{"formula": "MgZnO2", "sg": "Pmmn", "xc": "DFT (PBEsol)", "first-shell Zn bond distance (max.) [Å]": 2.146}
{"formula": "orthorhombic Cd2Te3Zn", "sg": "Cmc21", "case": "+2% biaxial strain in the (010) plane", "xc": "DFT (PBEsol)", "first-shell Zn bond distance (max.) [Å]": 2.689, "out-of-plane strain normal to (010) [%]": -1.827}